First-principles data

bare GaP(110) surface, neutral Si atom on Ga's site, 1.25 nm² cell by r2SCAN+rVV10 (remark: this method missed its lab check) → ΔE_seg(L6→L1, the top layer), negative for favourable segregation -0.80 eV, ΔE_seg from layer 6 to layer 2, negative when the atom prefers layer 2 -0.54 eV, segregation energy from the sixth atomic layer to the third atomic layer, negative if favourable -0.36 eV, segregation energy from the sixth to the fourth atomic layer, negative if favourable -0.24 eV
bare InP(110) surface, neutral As atom on P's site, 1.47 nm² cell by rev-vdW-DF2//r2SCAN+rVV10 (remark: r2SCAN+rVV10 missed its lab check) → ΔE_seg(L6→L1, the top layer), negative for favourable segregation -0.26 eV, ΔE_seg from layer 6 to layer 2, negative when the atom prefers layer 2 -0.02 eV, segregation energy from the sixth atomic layer to the third atomic layer, negative if favourable -0.04 eV, segregation energy from the sixth to the fourth atomic layer, negative if favourable 0.00 eV
chlorine-covered germanium (110) surface, neutral Sb atom on Ge's site, 1.36 nm² cell by rev-vdW-DF2//r2SCAN+rVV10 (remark: r2SCAN+rVV10 missed its lab check; includes the strain of a crowded layer) → ΔE_seg(L6→L1, the top layer), negative for favourable segregation -0.42 eV, ΔE_seg from layer 6 to layer 2, negative when the atom prefers layer 2 -0.37 eV, segregation energy from the sixth atomic layer to the third atomic layer, negative if favourable -0.11 eV, segregation energy from the sixth to the fourth atomic layer, negative if favourable -0.08 eV, segregation energy, sixth atomic layer to topmost atomic layer, Cl on the receiving site released to the gas as ½ Cl2 (negative if segregation is favoured) -0.10 eV
bare InAs(110) surface, neutral S atom on As's site, 1.57 nm² cell by rev-vdW-DF2//r2SCAN+rVV10 (remark: r2SCAN+rVV10 missed its lab check; may include the trapping of the dopant's carrier) → ΔE_seg(L6→L1, the top layer), negative for favourable segregation -0.32 eV, ΔE_seg from layer 6 to layer 2, negative when the atom prefers layer 2 -0.04 eV, segregation energy from the sixth atomic layer to the third atomic layer, negative if favourable 0.01 eV, segregation energy from the sixth to the fourth atomic layer, negative if favourable -0.01 eV